Simulation summary

| Compound | Case | Functional | Remark | Shortest Hf-O bond distance [Å] | Hf-O bond length (max) [Å] | Substrate–adsorbate bond distance d(Hf–Cl) [Å] |
|---|---|---|---|---|---|---|
| OH-terminated amorphous HfO2 (6.7 OH nm⁻²) | surface Hf atom (bonded to 6 O, and to Cl of the adsorbate; 3.3 Å below the adsorbate-free surface's top heavy atom; one of 2 alike) beside intact adsorbed ZrCl4, areal coverage of 0.84 per square nanometer | r²SCAN+rVV10 | one small patch, and a learned potential made the glass; a bond of the surface opens | 2.00 | 2.26 | 2.62 |